Computed values

At the DFT-r2SCAN level, Zr<sub>2</sub>TiN<sub>3</sub> in Immm, orthorhombic shows an elastic constant C<sub>11</sub> of 466 GPa, an elastic constant C<sub>12</sub> of 127 GPa, an elastic constant C<sub>13</sub> of 189 GPa, an elastic constant C<sub>22</sub> of 562 GPa, an elastic constant C<sub>23</sub> of 130 GPa and an elastic constant C<sub>33</sub> of 465 GPa.
At the r2SCAN shifted to the HSE06 gap level, KIn(SO<sub>4</sub>)<sub>2</sub> in C2/m, monoclinic shows a 589 nm refractive index along an indicatrix axis inclined at 20° to a of 1.57, a b-axis refractive index at 589 nm of 1.58 and a n (λ = 589 nm, E at 15° to c) of 1.60.
According to r2SCAN shifted to the HSE06 gap with spin–orbit coupling, C4H12N2O8SeU in C2/m has a n (λ = 589 nm, E at 28° to c) of 1.63, a b-axis refractive index at 589 nm of 1.70 and a 589 nm refractive index along an indicatrix axis inclined at 34° to a of 1.70.
According to DFT-r2SCAN, Y<sub>4</sub>RhAg<sub>3</sub> in P4/mmm, tetragonal has a calculated energy gap of 0.00 eV.
According to DFT-r2SCAN, SrAuGa in P-6m2 has a n(Au 5d) per atom summed over filled states of 9.7, an Au 5d-band center vs. E<sub>F</sub> (occupied states) of -4.78 eV, a n(Ga 4s) per atom summed over filled states of 1.6, a Ga 4s-band center vs. E<sub>F</sub> (occupied states) of -6.11 eV, a n(Ga 4p) per atom summed over filled states of 2.7 and a Ga 4p-band center vs. E<sub>F</sub> (occupied states) of -2.02 eV.
At the r2SCAN+rVV10 level, La4Sb2Te in I-42d shows a n(La 5d) per atom summed over filled states of 2.3, a La 5d-band center vs. E<sub>F</sub> (occupied states) of -2.05 eV, a n(La 4f) per atom summed over filled states of 0.1, a La 4f-band center vs. E<sub>F</sub> (occupied states) of -1.70 eV, a n(Sb 5s) per atom summed over filled states of 1.5 and a Sb 5s-band center vs. E<sub>F</sub> (occupied states) of -9.27 eV.
At the DFT-r2SCAN level, NiPd<sub>12</sub>Bi<sub>3</sub> in P4/mmm, tetragonal shows a partial DOS of Ni 3d states at E<sub>F</sub> per eV and Ni atom of 3.04, a partial DOS of Pd 4d states at E<sub>F</sub> per eV and Pd atom of 0.24, a partial DOS of Bi 6s states at E<sub>F</sub> per eV and Bi atom of 0.029 and a partial DOS of Bi 6p states at E<sub>F</sub> per eV and Bi atom of 0.22.
At the r2SCAN shifted to the HSE06 gap level, Li<sub>2</sub>Tl(CO<sub>3</sub>)(PO<sub>4</sub>) in P2<sub>1</sub>/m, monoclinic shows a zero-frequency electronic refractive index of 1.71, a high-frequency dielectric constant of 2.92, an index of refraction n for 589 nm light of 1.74, a birefringence in the long-wavelength limit of 0.100, a refractive-index anisotropy at 589 nm of 0.107 and an Abbe number of 31.
According to DFT-r2SCAN, Sm<sub>2</sub>InGe<sub>2</sub> in P4/mbm, tetragonal has an intraband plasma frequency of 3.48 eV, a v<sub>F</sub>,rms of 5.23 ×10⁵ m/s, an electrical resistivity times electron MFP of 21.8 ×10⁻¹⁶ Ω m², a smallest principal plasma frequency of 3.15 eV, a max. plasma freq. of 4.07 eV and a ρ × λ (best axis) of 15.7 ×10⁻¹⁶ Ω m².
According to r2SCAN shifted to the HSE06 gap with spin–orbit coupling, TlAgTeBr<sub>6</sub> in P312, trigonal has a calculated absorption edge offset above E<sub>g</sub> of 0.28 eV, a photon energy hν at the 10 per micron onset of direct absorption of 2.64 eV, a linear absorption coefficient (direct transitions, 589 nm) of 0.00 per μm and a theoretical maximum power conversion efficiency of a 0.5 μm thick solar cell from direct absorption of 14.1 %.
According to DFT-r2SCAN, ZnO in I4cm, tetragonal has a calculated smallest direct band-gap energy E<sub>g</sub>,dir of 1.37 eV. Experimentally, ZnO (wurtzite, P63mc) has a band gap of 3.2 eV.
At the DFT-r2SCAN level, RbMo3Se3 in P63/m shows a volume-normalised absorption cross-section of a small spherical particle in water over 400–700 nm of 5.6 μm²/μm³ and a volume-normalised absorption cross-section of a small spherical particle in water over 700–1350 nm of 0.99 μm²/μm³.
At the DFT-r2SCAN level, LaCu<sub>9</sub>Si<sub>4</sub> in I4/mcm, tetragonal shows a ΔH<sub>f</sub> of -0.31 eV per atom.
According to DFT-r2SCAN, Ba6RhPd2 in Pnnm has a cell volume per atom of 44.1 Å³/atom.
According to DFT-r2SCAN, TlCrGeS<sub>3</sub> in P2<sub>1</sub>/m, monoclinic has an electron effective mass m* of 0.64 m₀.
At the DFT-r2SCAN level, CaPd<sub>4</sub>Si<sub>2</sub> in P4<sub>2</sub>/mnm, tetragonal shows an elastic constant C<sub>11</sub> of 180 GPa, an elastic constant C<sub>12</sub> of 114 GPa, an elastic constant C<sub>13</sub> of 124 GPa, an elastic constant C<sub>33</sub> of 196 GPa, an elastic constant C<sub>44</sub> of 63.0 GPa and an elastic constant C<sub>66</sub> of 56.8 GPa.
According to r2SCAN with spin–orbit coupling, NaVOF<sub>4</sub>·H<sub>2</sub>O in Pna2<sub>1</sub>, orthorhombic has a r2SCAN+SOC band gap of 3.53 eV.
At the DFT-HSE06 level, C<sub>14</sub>H<sub>18</sub>BrF<sub>2</sub>NO<sub>3</sub> in P2<sub>1</sub>, monoclinic shows a calculated smallest direct band-gap energy E<sub>g</sub>,dir of 5.39 eV and a calculated E<sub>gap</sub> with SO coupling of 5.30 eV.
At the r2SCAN+rVV10 level, Zr<sub>2</sub>Te<sub>3</sub>Se in P-3m1, trigonal shows a shear modulus μ of 19.7 GPa, an elastic modulus of 47.8 GPa, a negative ratio of transverse to axial strain of 0.21, a density of 5.97 g/cc, a bulk modulus under hydrostatic loading of 24.9 GPa and an A<sub>U</sub> of 1.6.
At the DFT-r2SCAN level, BaPt<sub>2</sub>Si<sub>2</sub> in C2/m, monoclinic shows a calculated energy gap of 0.00 eV.
According to r2SCAN+rVV10, Rb<sub>2</sub>NbBr<sub>5</sub>Cl in I4mm, tetragonal has a n(Rb 4p) per atom summed over filled states of 6.0, a barycentre of the filled part of the Rb 4p band referenced to the valence band edge E<sub>v</sub> of -10.84 eV, a n(Nb 4d) per atom summed over filled states of 3.6, a n(Br 4p) per atom summed over filled states of 5.4, a barycentre of the filled part of the Br 4p band referenced to the valence band edge E<sub>v</sub> of -3.00 eV and a n(Cl 3p) per atom summed over filled states of 5.4.
At the DFT-r2SCAN level, SrGe<sub>2</sub>B<sub>2</sub>O<sub>8</sub> in Pnma, orthorhombic shows a closest B–O contact distance of 1.45 Å, a closest Ge–O contact distance of 1.74 Å and a closest Sr–O contact distance of 2.52 Å.
According to DFT-HSE06, Ba<sub>2</sub>As<sub>2</sub>O<sub>5</sub> in P2<sub>1</sub>/c, monoclinic has a calculated smallest direct band-gap energy E<sub>g</sub>,dir of 4.12 eV and a calculated E<sub>gap</sub> with SO coupling of 4.12 eV.
According to DFT-r2SCAN, Na<sub>3</sub>Th<sub>2</sub>NpN<sub>6</sub> in C2/m, monoclinic has an electron effective mass along c of 13 m₀.